Relaxed structures from a DFT study of the reaction C2H2(g) → C2H2* (addition to dangling bonds; one C atom bonds to each site) at two top atoms that face each other across a trough (bare Ge and bare Ge) on otherwise H-covered Ge(110)

They can include metastable forms and reference structures, such as a clean host or a free molecule. Learned potentials proposed many of the starting structures, and made any amorphous part.

A slab (Ge60H22), relaxed in r2SCAN+rVV10 with the first 24 atoms held:
82
Lattice="12.0007 0 0 0 11.3144 0 0 0 22.5" pbc="T T F"
H 0 0.889 6
H 4 0.889 6
H 8.001 0.889 6
H 2 3.354 6
H 6 3.354 6
H 10.001 3.354 6
H 0 6.546 6
H 4 6.546 6
H 8.001 6.546 6
H 2 9.011 6
H 6 9.011 6
H 10.001 9.011 6
Ge 0 0 7.257
Ge 4 0 7.257
Ge 8.001 0 7.257
Ge 2 4.243 7.257
Ge 6 4.243 7.257
Ge 10.001 4.243 7.257
Ge 0 5.657 7.257
Ge 4 5.657 7.257
Ge 8.001 5.657 7.257
Ge 2 9.9 7.257
Ge 6 9.9 7.257
Ge 10.001 9.9 7.257
Ge 0.001 1.422 9.231
Ge 4.002 1.424 9.228
Ge 7.999 1.415 9.236
Ge 2 2.833 9.243
Ge 6.005 2.833 9.24
Ge 9.997 2.829 9.238
Ge 4.006 7.065 9.244
Ge 8 7.07 9.241
Ge 11.996 7.071 9.237
Ge 2.004 8.471 9.227
Ge 5.999 8.486 9.237
Ge 9.999 8.488 9.239
Ge 4.013 0.007 11.222
Ge 7.993 0.012 11.236
Ge 11.996 0.007 11.228
Ge 5.991 4.241 11.234
Ge 10.002 4.243 11.229
Ge 2.011 4.251 11.231
Ge 0.002 5.657 11.228
Ge 7.996 5.662 11.24
Ge 2.005 9.925 11.201
Ge 6.005 9.895 11.233
Ge 9.992 9.908 11.231
Ge 4.007 5.674 11.254
Ge 7.984 1.442 13.224
Ge 0.024 1.461 13.192
Ge 3.998 1.464 13.181
Ge 9.989 2.844 13.238
Ge 7.992 7.066 13.243
Ge 11.983 7.058 13.23
Ge 2.035 8.402 13.166
Ge 5.971 8.463 13.21
Ge 9.995 8.48 13.211
Ge 2.013 2.889 13.268
Ge 6.003 2.89 13.276
Ge 4.025 6.975 13.332
Ge 2.014 10.07 14.896
Ge 4.047 0.008 15.181
Ge 7.999 0.006 15.189
Ge 9.998 4.283 15.202
Ge 2.121 4.355 15.23
Ge 5.871 4.357 15.239
Ge 0.032 5.623 15.199
Ge 7.964 5.624 15.209
Ge 6.024 9.9 15.178
Ge 9.982 9.911 15.182
Ge 11.973 11.312 15.187
Ge 3.989 5.948 15.595
H 0.08 0.882 16.44
H 3.933 0.898 16.43
H 1.977 3.381 16.425
H 6.013 3.381 16.433
H 10.003 3.361 16.438
H 8.023 6.561 16.433
H 11.984 6.58 16.409
H 8.001 0.877 16.458
H 5.992 9.047 16.457
H 10.007 9.048 16.455

A slab (Ge60H22), relaxed in r2SCAN+rVV10 with the first 24 atoms held:
82
Lattice="12.0007 0 0 0 11.3144 0 0 0 22.5" pbc="T T F"
H 0 0.889 6
H 4 0.889 6
H 8.001 0.889 6
H 2 3.354 6
H 6 3.354 6
H 10.001 3.354 6
H 0 6.546 6
H 4 6.546 6
H 8.001 6.546 6
H 2 9.011 6
H 6 9.011 6
H 10.001 9.011 6
Ge 0 0 7.257
Ge 4 0 7.257
Ge 8.001 0 7.257
Ge 2 4.243 7.257
Ge 6 4.243 7.257
Ge 10.001 4.243 7.257
Ge 0 5.657 7.257
Ge 4 5.657 7.257
Ge 8.001 5.657 7.257
Ge 2 9.9 7.257
Ge 6 9.9 7.257
Ge 10.001 9.9 7.257
Ge -0.001 1.416 9.237
Ge 4 1.416 9.237
Ge 8.001 1.415 9.237
Ge 2 2.826 9.237
Ge 6.001 2.827 9.237
Ge 10 2.828 9.237
Ge -0.001 7.072 9.236
Ge 4.001 7.076 9.234
Ge 8.001 7.072 9.237
Ge 2 8.482 9.234
Ge 6.001 8.486 9.236
Ge 10.001 8.486 9.238
Ge 0 0 11.231
Ge 4.001 0 11.231
Ge 7.999 0.003 11.229
Ge 1.999 4.242 11.23
Ge 6.001 4.243 11.23
Ge 10.002 4.24 11.229
Ge 4.001 5.653 11.224
Ge 8.002 5.659 11.231
Ge 11.999 5.658 11.229
Ge 2 9.904 11.225
Ge 6.002 9.899 11.229
Ge 9.999 9.899 11.232
Ge 0.001 1.409 13.228
Ge 3.999 1.415 13.226
Ge 8.002 1.415 13.227
Ge 2.002 2.827 13.225
Ge 5.999 2.833 13.227
Ge 10 2.828 13.226
Ge 0 7.071 13.22
Ge 3.999 7.074 13.229
Ge 8 7.072 13.224
Ge 2.001 8.484 13.23
Ge 6 8.486 13.22
Ge 10.001 8.485 13.225
Ge 2.006 4.274 15.205
Ge 5.988 4.278 15.21
Ge 9.999 4.258 15.196
Ge 8.001 5.644 15.197
Ge 11.997 5.643 15.192
Ge 3.994 5.676 15.222
Ge 2.006 9.877 15.227
Ge 6.004 9.914 15.192
Ge 10.001 9.914 15.197
Ge 0.013 11.278 15.211
Ge 3.993 11.282 15.206
Ge 8.002 11.299 15.196
H 4.008 0.879 16.449
H 8.002 0.881 16.448
H 1.993 3.363 16.448
H 9.999 3.361 16.448
H 8.016 6.544 16.446
H 11.989 6.551 16.437
H 6.011 9.006 16.437
H 9.986 9.013 16.447
H 11.998 0.876 16.452
H 6.003 3.365 16.452

A slab (Ge60H22), relaxed in r2SCAN+rVV10 with the first 24 atoms held:
82
Lattice="12.0007 0 0 0 11.3144 0 0 0 27.5" pbc="T T F"
H 0 0.889 6
H 4 0.889 6
H 8.001 0.889 6
H 2 3.354 6
H 6 3.354 6
H 10.001 3.354 6
H 0 6.546 6
H 4 6.546 6
H 8.001 6.546 6
H 2 9.011 6
H 6 9.011 6
H 10.001 9.011 6
Ge 0 0 7.257
Ge 4 0 7.257
Ge 8.001 0 7.257
Ge 2 4.243 7.257
Ge 6 4.243 7.257
Ge 10.001 4.243 7.257
Ge 0 5.657 7.257
Ge 4 5.657 7.257
Ge 8.001 5.657 7.257
Ge 2 9.9 7.257
Ge 6 9.9 7.257
Ge 10.001 9.9 7.257
Ge -0.001 1.415 9.238
Ge 4 1.415 9.238
Ge 8.001 1.415 9.237
Ge 2 2.826 9.237
Ge 6.001 2.826 9.237
Ge 10 2.828 9.237
Ge 0 7.071 9.237
Ge 4 7.076 9.234
Ge 8.001 7.073 9.237
Ge 2 8.483 9.234
Ge 6.001 8.486 9.236
Ge 10.001 8.486 9.237
Ge 0.001 -0.001 11.231
Ge 4 0 11.231
Ge 7.999 0.002 11.229
Ge 1.999 4.241 11.232
Ge 6.001 4.243 11.23
Ge 10.002 4.24 11.229
Ge -0.001 5.658 11.229
Ge 4 5.653 11.224
Ge 8.002 5.659 11.23
Ge 2 9.901 11.227
Ge 6.001 9.899 11.229
Ge 10 9.898 11.232
Ge 0.001 1.406 13.23
Ge 3.999 1.412 13.228
Ge 8.002 1.414 13.226
Ge 2.002 2.824 13.225
Ge 5.999 2.832 13.224
Ge 10.001 2.826 13.224
Ge 0.001 7.07 13.221
Ge 3.999 7.073 13.23
Ge 8 7.072 13.223
Ge 2.001 8.484 13.233
Ge 6 8.485 13.22
Ge 10.001 8.484 13.224
Ge 2.006 4.271 15.206
Ge 5.99 4.275 15.208
Ge 9.999 4.256 15.194
Ge 8.001 5.642 15.195
Ge 11.997 5.641 15.192
Ge 3.994 5.673 15.223
Ge 2.006 9.869 15.237
Ge 6.003 9.912 15.192
Ge 10.001 9.912 15.197
Ge 0.016 11.275 15.21
Ge 3.991 11.278 15.206
Ge 8.002 11.296 15.194
H 4.006 0.874 16.449
H 8.003 0.878 16.447
H 1.989 3.359 16.447
H 6.009 3.361 16.448
H 9.998 3.359 16.446
H 8.016 6.543 16.444
H 11.988 6.548 16.437
H 6.01 9.005 16.438
H 9.987 9.012 16.446
H -0.001 0.871 16.453

A slab (C2Ge60H24), relaxed in r2SCAN+rVV10 with the first 24 atoms held:
86
Lattice="12.0007 0 0 0 11.3144 0 0 0 27.5" pbc="T T F"
H 0 0.889 6
H 4 0.889 6
H 8.001 0.889 6
H 2 3.354 6
H 6 3.354 6
H 10.001 3.354 6
H 0 6.546 6
H 4 6.546 6
H 8.001 6.546 6
H 2 9.011 6
H 6 9.011 6
H 10.001 9.011 6
Ge 0 0 7.257
Ge 4 0 7.257
Ge 8.001 0 7.257
Ge 2 4.243 7.257
Ge 6 4.243 7.257
Ge 10.001 4.243 7.257
Ge 0 5.657 7.257
Ge 4 5.657 7.257
Ge 8.001 5.657 7.257
Ge 2 9.9 7.257
Ge 6 9.9 7.257
Ge 10.001 9.9 7.257
Ge 4.002 1.418 9.239
Ge 8 1.416 9.234
Ge 11.998 1.416 9.241
Ge 1.998 2.824 9.239
Ge 6.003 2.826 9.241
Ge 10.001 2.827 9.233
Ge -0.001 7.074 9.238
Ge 4 7.076 9.221
Ge 8.003 7.066 9.244
Ge 2.001 8.482 9.221
Ge 6.001 8.483 9.238
Ge 9.998 8.491 9.244
Ge -0.001 0.008 11.241
Ge 3.999 0.014 11.24
Ge 7.978 0.012 11.23
Ge 2.001 4.229 11.24
Ge 6.001 4.235 11.241
Ge 10.023 4.231 11.23
Ge 4.005 5.642 11.189
Ge 8.011 5.641 11.236
Ge 0.01 5.659 11.231
Ge 1.996 9.915 11.189
Ge 5.991 9.898 11.231
Ge 9.991 9.916 11.236
Ge 7.984 1.455 13.207
Ge 10.017 2.788 13.207
Ge 3.985 7.047 13.165
Ge 0.004 7.085 13.216
Ge 8.001 7.071 13.216
Ge 2.016 8.509 13.165
Ge 5.996 8.472 13.216
Ge 10 8.487 13.216
Ge 0.034 1.361 13.286
Ge 4 1.409 13.262
Ge 2.001 2.833 13.262
Ge 5.966 2.882 13.286
Ge 8.078 0.032 15.162
Ge 9.923 4.211 15.161
Ge 1.931 4.292 15.228
Ge 11.89 5.614 15.166
Ge 7.971 5.658 15.199
Ge 6.112 9.944 15.166
Ge 10.031 9.9 15.199
Ge 4.07 11.264 15.229
Ge 5.914 4.361 15.274
Ge 3.876 5.756 15.256
Ge 2.124 9.801 15.255
Ge 0.087 11.197 15.274
H 1.494 7.473 16.194
C 3.601 7.483 16.185
C 2.397 8.077 16.191
H 4.503 8.089 16.172
H 8.05 0.906 16.43
H 9.951 3.337 16.43
H 11.782 6.468 16.445
H 8.067 6.562 16.444
H 9.935 8.996 16.444
H 6.219 9.089 16.445
H 0.055 0.795 16.517
H 4.053 0.842 16.485
H 1.946 3.4 16.484
H 5.947 3.448 16.517

A slab (C2Ge60H24), relaxed in r2SCAN+rVV10 with the first 24 atoms held:
86
Lattice="12.0007 0 0 0 11.3144 0 0 0 27.5" pbc="T T F"
H 0 0.889 6
H 4 0.889 6
H 8.001 0.889 6
H 2 3.354 6
H 6 3.354 6
H 10.001 3.354 6
H 0 6.546 6
H 4 6.546 6
H 8.001 6.546 6
H 2 9.011 6
H 6 9.011 6
H 10.001 9.011 6
Ge 0 0 7.257
Ge 4 0 7.257
Ge 8.001 0 7.257
Ge 2 4.243 7.257
Ge 6 4.243 7.257
Ge 10.001 4.243 7.257
Ge 0 5.657 7.257
Ge 4 5.657 7.257
Ge 8.001 5.657 7.257
Ge 2 9.9 7.257
Ge 6 9.9 7.257
Ge 10.001 9.9 7.257
Ge -0.001 1.415 9.237
Ge 4.001 1.417 9.237
Ge 8.002 1.415 9.237
Ge 2 2.826 9.237
Ge 6.002 2.827 9.238
Ge 10 2.828 9.237
Ge 0 7.071 9.237
Ge 4.001 7.076 9.232
Ge 8.001 7.071 9.238
Ge 2 8.483 9.235
Ge 6.002 8.486 9.236
Ge 10.001 8.485 9.237
Ge -0.001 -0.001 11.232
Ge 4.002 0.002 11.232
Ge 8 0.003 11.229
Ge 2 4.241 11.231
Ge 6.001 4.242 11.233
Ge 10.003 4.24 11.23
Ge 0 5.657 11.229
Ge 4.001 5.653 11.221
Ge 8.003 5.658 11.233
Ge 2 9.905 11.226
Ge 6.003 9.9 11.228
Ge 9.999 9.898 11.231
Ge 0.002 1.407 13.229
Ge 3.999 1.416 13.228
Ge 8.002 1.416 13.226
Ge 2.001 2.826 13.227
Ge 6 2.835 13.234
Ge 10.001 2.828 13.228
Ge 0.002 7.072 13.22
Ge 4.001 7.073 13.223
Ge 8 7.072 13.225
Ge 2.004 8.483 13.229
Ge 6 8.486 13.218
Ge 10.002 8.485 13.224
Ge 2.008 4.274 15.206
Ge 5.983 4.283 15.212
Ge 9.997 4.262 15.196
Ge 7.997 5.647 15.201
Ge 11.999 5.644 15.192
Ge 3.992 5.682 15.223
Ge 2.009 9.873 15.229
Ge 6.007 9.912 15.192
Ge 10.003 9.913 15.197
Ge 0.017 11.275 15.211
Ge 3.996 11.279 15.206
Ge 8.004 11.298 15.193
H 4.009 0.876 16.449
H 8.003 0.88 16.446
H 1.993 3.365 16.45
H 10 3.364 16.448
H 11.994 6.554 16.436
H 6.017 9.005 16.436
H 9.987 9.012 16.446
H 0.002 0.872 16.454
H 5.998 3.377 16.46
H 8.009 6.548 16.45
H 3.5 7.915 17.736
C 4.222 7.303 18.224
C 5.034 6.627 18.794
H 5.751 6.019 19.29

A slab (C2Ge60H24), relaxed in r2SCAN+rVV10 with the first 24 atoms held:
86
Lattice="12.0007 0 0 0 11.3144 0 0 0 27.5" pbc="T T F"
H 0 0.889 6
H 4 0.889 6
H 8.001 0.889 6
H 2 3.354 6
H 6 3.354 6
H 10.001 3.354 6
H 0 6.546 6
H 4 6.546 6
H 8.001 6.546 6
H 2 9.011 6
H 6 9.011 6
H 10.001 9.011 6
Ge 0 0 7.257
Ge 4 0 7.257
Ge 8.001 0 7.257
Ge 2 4.243 7.257
Ge 6 4.243 7.257
Ge 10.001 4.243 7.257
Ge 0 5.657 7.257
Ge 4 5.657 7.257
Ge 8.001 5.657 7.257
Ge 2 9.9 7.257
Ge 6 9.9 7.257
Ge 10.001 9.9 7.257
Ge 0 1.415 9.237
Ge 4 1.415 9.237
Ge 8 1.416 9.236
Ge 2 2.827 9.237
Ge 6.001 2.828 9.237
Ge 10 2.828 9.237
Ge 0.001 7.074 9.235
Ge 4 7.073 9.235
Ge 8 7.074 9.235
Ge 2 8.484 9.236
Ge 6 8.486 9.238
Ge 10 8.485 9.236
Ge 4.001 -0.001 11.231
Ge 8.001 0.001 11.227
Ge 2 4.243 11.227
Ge 5.999 4.247 11.227
Ge 10.003 4.248 11.226
Ge 0.002 5.663 11.228
Ge 3.999 5.661 11.23
Ge 8 5.663 11.23
Ge 2.001 9.902 11.229
Ge 6.002 9.898 11.233
Ge 9.999 9.897 11.228
Ge 11.999 11.311 11.229
Ge 3.998 1.413 13.221
Ge 8.004 1.423 13.214
Ge 11.999 1.411 13.218
Ge 1.996 2.82 13.217
Ge 6.001 2.831 13.219
Ge 10.001 2.836 13.22
Ge 0.003 7.077 13.221
Ge 3.999 7.075 13.226
Ge 7.999 7.076 13.224
Ge 2.001 8.496 13.247
Ge 5.999 8.491 13.233
Ge 10.001 8.488 13.225
Ge 8.005 0.001 15.185
Ge 1.996 4.251 15.185
Ge 6.007 4.253 15.196
Ge 10.001 4.262 15.194
Ge 0.002 5.644 15.189
Ge 4.002 5.634 15.201
Ge 8.001 5.646 15.195
Ge 2.001 9.899 15.24
Ge 6.01 9.93 15.2
Ge 9.998 9.924 15.192
Ge 0.008 11.292 15.206
Ge 3.995 11.292 15.207
H 4.011 0.896 16.445
H 8.011 0.901 16.436
H 11.986 0.895 16.444
H 6.019 3.349 16.445
H 1.998 3.362 16.444
H 10.001 3.364 16.446
H 0.009 6.544 16.441
H 8.004 6.544 16.447
H 9.981 9.028 16.445
H 6.038 9.043 16.454
C 3.962 6.761 16.833
H 3.222 7.566 16.823
C 4.765 6.541 17.825
H 5.558 5.867 18.109

A slab (C2Ge60H24), relaxed in r2SCAN+rVV10 with the first 24 atoms held:
86
Lattice="12.0007 0 0 0 11.3144 0 0 0 27.5" pbc="T T F"
H 0 0.889 6
H 4 0.889 6
H 8.001 0.889 6
H 2 3.354 6
H 6 3.354 6
H 10.001 3.354 6
H 0 6.546 6
H 4 6.546 6
H 8.001 6.546 6
H 2 9.011 6
H 6 9.011 6
H 10.001 9.011 6
Ge 0 0 7.257
Ge 4 0 7.257
Ge 8.001 0 7.257
Ge 2 4.243 7.257
Ge 6 4.243 7.257
Ge 10.001 4.243 7.257
Ge 0 5.657 7.257
Ge 4 5.657 7.257
Ge 8.001 5.657 7.257
Ge 2 9.9 7.257
Ge 6 9.9 7.257
Ge 10.001 9.9 7.257
Ge 0.001 1.413 9.236
Ge 3.999 1.414 9.238
Ge 8.002 1.414 9.237
Ge 2 2.827 9.236
Ge 6.001 2.825 9.236
Ge 10.002 2.827 9.236
Ge 0.001 7.072 9.238
Ge 3.999 7.076 9.231
Ge 8 7.074 9.234
Ge 2 8.488 9.245
Ge 5.999 8.485 9.234
Ge 10.001 8.483 9.235
Ge 4 0 11.231
Ge 2 4.245 11.228
Ge 6.003 4.245 11.226
Ge 9.999 4.245 11.225
Ge 0 5.66 11.232
Ge 4.002 5.655 11.217
Ge 8.001 5.662 11.226
Ge 5.999 9.896 11.228
Ge 10.001 9.894 11.229
Ge 0.001 11.31 11.226
Ge 7.999 11.31 11.225
Ge 2.001 9.893 11.253
Ge 4.003 1.425 13.217
Ge 7.999 1.406 13.219
Ge 11.995 1.422 13.206
Ge 2.001 2.833 13.218
Ge 6.003 2.833 13.218
Ge 9.992 2.826 13.212
Ge 4.009 7.056 13.227
Ge 8 7.071 13.223
Ge 11.998 7.063 13.235
Ge 5.999 8.482 13.221
Ge 10.002 8.482 13.223
Ge 2.006 8.465 13.252
Ge 9.996 4.242 15.187
Ge 2.007 4.268 15.201
Ge 5.997 4.267 15.204
Ge 8.005 5.637 15.192
Ge 11.99 5.627 15.203
Ge 4.003 5.658 15.212
Ge 2.002 9.92 15.218
Ge 5.993 9.912 15.193
Ge 10.004 9.918 15.19
Ge -0.001 11.308 15.171
Ge 4.002 11.311 15.187
Ge 7.997 11.292 15.194
H 4.005 0.886 16.446
H 7.998 0.877 16.445
H 11.999 0.88 16.434
H 9.985 3.34 16.436
H 2.004 3.354 16.442
H 6.011 3.355 16.446
H 8.02 6.534 16.445
H 5.986 9.013 16.445
H 10.015 9.024 16.446
H 11.962 6.518 16.455
C 1.971 9.041 17.01
H 3.293 7.202 17.081
C 2.618 7.994 17.408
H 1.354 9.608 17.71

A slab (C2Ge60H24), relaxed in r2SCAN+rVV10 with the first 24 atoms held:
86
Lattice="12.0007 0 0 0 11.3144 0 0 0 27.5" pbc="T T F"
H 0 0.889 6
H 4 0.889 6
H 8.001 0.889 6
H 2 3.354 6
H 6 3.354 6
H 10.001 3.354 6
H 0 6.546 6
H 4 6.546 6
H 8.001 6.546 6
H 2 9.011 6
H 6 9.011 6
H 10.001 9.011 6
Ge 0 0 7.257
Ge 4 0 7.257
Ge 8.001 0 7.257
Ge 2 4.243 7.257
Ge 6 4.243 7.257
Ge 10.001 4.243 7.257
Ge 0 5.657 7.257
Ge 4 5.657 7.257
Ge 8.001 5.657 7.257
Ge 2 9.9 7.257
Ge 6 9.9 7.257
Ge 10.001 9.9 7.257
Ge 0 1.415 9.237
Ge 4 1.416 9.237
Ge 8.001 1.414 9.237
Ge 2 2.827 9.237
Ge 6.001 2.827 9.237
Ge 10.001 2.827 9.236
Ge 0 7.071 9.238
Ge 4 7.074 9.236
Ge 8.001 7.073 9.236
Ge 2 8.484 9.235
Ge 6 8.484 9.235
Ge 10.001 8.484 9.235
Ge 4 0 11.227
Ge 1.999 4.244 11.231
Ge 6.002 4.246 11.229
Ge 10.001 4.241 11.227
Ge 3.999 5.655 11.229
Ge 8.003 5.66 11.228
Ge 11.999 5.659 11.233
Ge 2.001 9.896 11.23
Ge 5.999 9.895 11.228
Ge 10.001 9.894 11.23
Ge 0.001 11.311 11.227
Ge 7.998 11.309 11.226
Ge -0.001 1.411 13.22
Ge 4.004 1.422 13.218
Ge 8 1.406 13.22
Ge 2.002 2.829 13.221
Ge 6.003 2.831 13.218
Ge 9.997 2.819 13.214
Ge 0.001 7.067 13.233
Ge 3.999 7.064 13.245
Ge 8 7.069 13.225
Ge 2.001 8.483 13.226
Ge 5.998 8.481 13.222
Ge 10.002 8.481 13.224
Ge 9.996 4.241 15.185
Ge 2.003 4.264 15.208
Ge 5.995 4.264 15.206
Ge 8.004 5.634 15.193
Ge 11.99 5.628 15.2
Ge 4 5.653 15.234
Ge 1.999 9.923 15.202
Ge 5.998 9.913 15.19
Ge 10 9.911 15.196
Ge 4.004 11.306 15.186
Ge 8 11.294 15.195
Ge 11.995 11.304 15.198
H 4.003 0.881 16.445
H 8.001 0.879 16.446
H 11.983 0.893 16.447
H 1.99 3.347 16.446
H 6.015 3.348 16.445
H 9.99 3.343 16.436
H 8.021 6.529 16.446
H 5.991 9.012 16.441
H 9.997 9.013 16.448
H 11.963 6.513 16.455
H 2.786 7.994 16.825
C 2.04 8.793 16.832
C 1.234 9.004 17.824
H 0.434 9.669 18.109

A slab (C2Ge60H24), relaxed in r2SCAN+rVV10 with the first 24 atoms held:
86
Lattice="12.0007 0 0 0 11.3144 0 0 0 27.5" pbc="T T F"
H 0 0.889 6
H 4 0.889 6
H 8.001 0.889 6
H 2 3.354 6
H 6 3.354 6
H 10.001 3.354 6
H 0 6.546 6
H 4 6.546 6
H 8.001 6.546 6
H 2 9.011 6
H 6 9.011 6
H 10.001 9.011 6
Ge 0 0 7.257
Ge 4 0 7.257
Ge 8.001 0 7.257
Ge 2 4.243 7.257
Ge 6 4.243 7.257
Ge 10.001 4.243 7.257
Ge 0 5.657 7.257
Ge 4 5.657 7.257
Ge 8.001 5.657 7.257
Ge 2 9.9 7.257
Ge 6 9.9 7.257
Ge 10.001 9.9 7.257
Ge 4 1.417 9.237
Ge 8.001 1.416 9.237
Ge 12 1.417 9.237
Ge 2 2.827 9.238
Ge 6.001 2.828 9.239
Ge 9.999 2.828 9.237
Ge -0.001 7.072 9.236
Ge 4 7.075 9.231
Ge 8 7.072 9.237
Ge 2 8.482 9.234
Ge 6 8.486 9.236
Ge 10 8.484 9.237
Ge 4.001 0.003 11.233
Ge 7.999 0.004 11.229
Ge 11.998 0 11.23
Ge 2 4.243 11.231
Ge 5.999 4.243 11.233
Ge 10.002 4.241 11.229
Ge -0.001 5.658 11.229
Ge 4 5.656 11.222
Ge 8.001 5.659 11.233
Ge 1.999 9.906 11.224
Ge 6.001 9.901 11.228
Ge 9.997 9.898 11.229
Ge 0 1.409 13.225
Ge 3.998 1.418 13.227
Ge 7.999 1.418 13.224
Ge 1.999 2.827 13.227
Ge 5.999 2.838 13.235
Ge 9.998 2.829 13.227
Ge 0 7.074 13.219
Ge 3.998 7.077 13.222
Ge 7.998 7.075 13.224
Ge 2 8.487 13.23
Ge 5.998 8.489 13.22
Ge 10 8.486 13.223
Ge 2.006 4.275 15.202
Ge 5.979 4.286 15.212
Ge 9.994 4.265 15.195
Ge 7.994 5.649 15.199
Ge 11.997 5.645 15.191
Ge 3.988 5.685 15.218
Ge 2.007 9.878 15.229
Ge 6.005 9.914 15.194
Ge 9.999 9.916 15.195
Ge 0.014 11.279 15.209
Ge 3.995 11.283 15.207
Ge 8.001 11.301 15.192
H 4.009 0.881 16.449
H 8.002 0.884 16.445
H 11.996 0.879 16.449
H 1.999 3.371 16.45
H 9.995 3.368 16.448
H 8.007 6.551 16.449
H 11.996 6.552 16.437
H 6.017 9.006 16.437
H 9.983 9.014 16.444
H 5.989 3.382 16.46
H 3.537 7.815 17.877
C 4.345 7.248 18.276
C 5.257 6.624 18.742
H 6.061 6.069 19.161
